Calculated properties

β-silicon nitride, substitutional Mn on the Si site (Mn_Si), charge 0, spin 3/2, about Cs symmetry, nucleus: Si with 4 N at 1.69 to 1.74 Å, 2.97 Å from the atom with the most spin, mean of 2 alike / HSE06 (remark: the isotropic part lacks core polarization) / isotropic ²⁹Si hyperfine coupling a -7.13 MHz / axial ²⁹Si hyperfine coupling b (A∥ = a + 2b) -0.73 MHz
gaseous RhH(NH2)Cl(CO)2 / ωB97X-D3(BJ) / dipole moment 4.42 D
charge-compensated Gd/Ge co-doped polar orthorhombic ZrO2 (Pca2_1) with Gd on 12.5% and Ge on 6.25% of cation sites and vacancies on 3.12% of O sites, cell and ions relaxed to zero stress, single Zr26Gd4Ge2O62 SQS cell / r2SCAN+rVV10 (remark: the polar phase is strongly distorted) / density 6.210 g/cm³ / effective polar phonon frequency 251 cm-1
one Bi atom on free-standing monolayer h-BN with a single N vacancy, where it lands from above / r2SCAN+rVV10 (remark: this method missed its lab check) / height above the sheet's mid-plane 1.98 Å